gas-phase dissociative electron attachment e⁻ + GeH2(OMe2) → GeH2⁻ + Me2O
functional: ωB97M-V//ωB97X-D3(BJ)
remark: not checked against measurements
reaction threshold energy from thermochemistry at 0 K: -0.33 eV

the gas-phase dissociative electron attachment e⁻ + SnCl3(NHtBu) → SnCl3⁻ + NHtBu
functional: r2SCAN-D4//ωB97X-D3(BJ)
remark: not checked against measurements
reaction threshold energy from thermochemistry at 0 K: -1.39 eV

electron-impact dissociative attachment of GeH₂Cl gas forming GeH₂ and Cl⁻
functional: B2GP-PLYP-D3(BJ)//ωB97X-D3(BJ)
remark: not checked against measurements
reaction threshold energy from thermochemistry at 0 K: -0.48 eV

electron-induced heterolytic cleavage SiH₃(NSi₂H₆) → SiH₂(NSi₂H₆)⁺ + H⁻ in the gas phase
functional: ωB97M-V//ωB97X-D3(BJ)
remark: not checked against measurements
reaction threshold energy from thermochemistry at 0 K: 9.64 eV

gas-phase dissociative ionization e⁻ + InMe2(SMe) → InMe(SMe) + CH3⁺ + 2 e⁻
functional: ωB97M-V//ωB97X-D3(BJ)
remark: not checked against measurements
reaction threshold energy from thermochemistry at 0 K: 12.44 eV

the gas-phase dissociative ionization e⁻ + GaMe(OAc) → Ga(OAc) + CH3⁺ + 2 e⁻
functional: ωB97M-V//ωB97X-D3(BJ)
remark: not checked against measurements
reaction threshold energy from thermochemistry at 0 K: 10.75 eV

gas-phase dissociative electron attachment e⁻ + Ge(CH2SiMe3)Cl3 → GeCl3 + CH2SiMe3⁻
functional: r2SCAN-D4//ωB97X-D3(BJ)
remark: not checked against measurements
reaction threshold energy from thermochemistry at 0 K: 2.43 eV

gas-phase ion-pair formation e⁻ + Ga(iPr)3 → Ga(iPr)2⁺ + iPr⁻ + e⁻
functional: PBE0-D3(BJ)//ωB97X-D3(BJ)
remark: not checked against measurements
reaction threshold energy from thermochemistry at 0 K: 8.64 eV

the gas-phase dissociative electron attachment e⁻ + W(NH2)2 → W(NH2)⁻ + NH2
functional: B2GP-PLYP-D3(BJ)//ωB97X-D3(BJ)
remark: not checked against measurements; a ground state's spin is unsure
reaction threshold energy from thermochemistry at 0 K: 3.51 eV

reaction CuCl(NH₂)(g) + e⁻ → CuCl⁺(g) + NH₂⁻(g) + e⁻
functional: ωB97M-V//ωB97X-D3(BJ)
remark: not checked against measurements; the double hybrid and the other functionals disagree
reaction threshold energy from thermochemistry at 0 K: 11.65 eV

reaction Sc(NH₂)₃(g) + e⁻ → Sc(NH₂)₂⁺(g) + NH₂⁻(g) + e⁻
functional: B2GP-PLYP-D3(BJ)//ωB97X-D3(BJ)
remark: not checked against measurements
reaction threshold energy from thermochemistry at 0 K: 9.52 eV

dissociative electron ionisation of isolated TiF₃(OH) (products: TiF₃, OH⁺, 2 e⁻)
functional: ωB97M-V//ωB97X-D3(BJ)
remark: not checked against measurements
reaction threshold energy from thermochemistry at 0 K: 17.41 eV

electron-impact dissociative attachment of RhFCl gas forming RhF and Cl⁻
functional: r2SCAN-D4//ωB97X-D3(BJ)
remark: not checked against measurements; an electronic state is unsure
reaction threshold energy from thermochemistry at 0 K: 0.19 eV

F⁻ formation via the gas-phase ion-pair process SrF + e → F⁻ + Sr⁺ + e
functional: CCSD(T)//ωB97X-D3(BJ)
remark: not checked against measurements
reaction threshold energy from thermochemistry at 0 K: 7.79 eV

gas-phase dissociative electron attachment e⁻ + HfCp(NMe2)2 → Hf(NMe2)2 + Cp⁻
functional: ωB97M-V//ωB97X-D3(BJ)
remark: not checked against measurements
reaction threshold energy from thermochemistry at 0 K: 2.38 eV

gas-phase dissociative electron attachment e⁻ + MePO3H2 → CH3P(O)OH + OH⁻, parent molecule: methylphosphonic acid
functional: CCSD(T)//ωB97X-D3(BJ)
remark: not checked against measurements
reaction threshold energy from thermochemistry at 0 K: 3.37 eV